DFT results

crystal, space group, case, method, result
orthorhombic ZrAl₂, "Cmmm, No. 65", "(100)-oriented surface, slab: large", r²SCAN, E_ads(H) from r2SCAN -0.40 eV; E_ads(N) from r2SCAN -1.36 eV; E_ads(H) − E_ads(N) (r2SCAN) 0.96 eV
orthorhombic CuGa, "Pnma, No. 62", "(011)-oriented surface, slab: large", r²SCAN, E_ads(H) from r2SCAN -0.05 eV; r²SCAN adsorption energy of CO -0.80 eV; atomic hydrogen adsorption energy minus CO adsorption energy from the r²SCAN meta-GGA 0.75 eV
Zr4NbC5, I4/m, slab: large, r²SCAN, E_ads(H) from r2SCAN -0.40 eV; E_ads(Cl) from r2SCAN -1.13 eV; E_ads(H) − E_ads(Cl) (r2SCAN) 0.73 eV
hexagonal NaYPt₆Au₂B₂, "P6/mmm, No. 191", "(0001)-oriented surface, slab: large", r²SCAN, E_ads(H) from r2SCAN -0.45 eV; E_ads(S) from r2SCAN -1.27 eV; E_ads(H) − E_ads(S) (r2SCAN) 0.82 eV
Cu5Au3Te, P4/nmm, "(001) surface, slab: large", r²SCAN, E_ads(H) from r2SCAN 0.63 eV; r²SCAN adsorption energy of CO -0.90 eV; atomic hydrogen adsorption energy minus CO adsorption energy from the r²SCAN meta-GGA 1.53 eV
monoclinic YZr₂Ta₃C₆, "C2/m, No. 12", slab: large, r²SCAN, E_ads(H) from r2SCAN -0.54 eV; E_ads(S) from r2SCAN -1.40 eV; E_ads(H) − E_ads(S) (r2SCAN) 0.86 eV
rhombohedral In₂Zr₆P₃S₆, "R-3, No. 148", "(0001)-oriented surface, slab: large", r²SCAN, E_ads(H) from r2SCAN 0.85 eV
tetragonal CuPb₂Sn, "I4/mcm, No. 140", "(001)-oriented surface, slab: large", r²SCAN, E_ads(H) from r2SCAN 0.57 eV
tetragonal NbMn₆RuAs₂, "P4mm, No. 99", "(001)-oriented surface, slab: large", r²SCAN, E_ads(H) from r2SCAN -0.18 eV; E_ads(S) from r2SCAN -1.20 eV; E_ads(H) − E_ads(S) (r2SCAN) 1.02 eV
orthorhombic TiNb₃S₆, "Pmma, No. 51", "(100)-oriented surface, slab: large", r²SCAN, E_ads(H) from r2SCAN -0.42 eV
CrFe2Pt4, I4/mmm, (001) surface, r²SCAN, E_ads(H) from r2SCAN -0.47 eV; E_ads(O) from r2SCAN 1.78 eV; E_ads(H) − E_ads(O) (r2SCAN) -2.25 eV
hexagonal Co₃Ni, "P6₃/mmc, No. 194", "(0001)-oriented surface, slab: large", r²SCAN, E_ads(H) from r2SCAN -0.60 eV; r²SCAN adsorption energy of OH -0.71 eV; atomic hydrogen adsorption energy minus OH adsorption energy from the r²SCAN meta-GGA 0.11 eV
rhombohedral WPd₃, "R-3m, No. 166", "(0001)-oriented surface, slab: large", r²SCAN, E_ads(H) from r2SCAN -0.06 eV; r²SCAN adsorption energy of OH 0.19 eV; atomic hydrogen adsorption energy minus OH adsorption energy from the r²SCAN meta-GGA -0.25 eV
tetragonal Ta₃Au, "P4mm, No. 99", (001)-oriented surface, r²SCAN, E_ads(H) from r2SCAN -0.15 eV
orthorhombic YNiO₃, -, (121)-oriented surface, r²SCAN, E_ads(H) from r2SCAN -1.61 eV; r²SCAN adsorption energy of CH₃ -0.31 eV; atomic hydrogen adsorption energy minus CH₃ adsorption energy from the r²SCAN meta-GGA -1.30 eV
tetragonal TiWPd₆, "P4/mmm, No. 123", "(112)-oriented surface, slab: large", r²SCAN, E_ads(H) from r2SCAN -0.70 eV; E_ads(N) from r2SCAN -1.25 eV; E_ads(H) − E_ads(N) (r2SCAN) 0.56 eV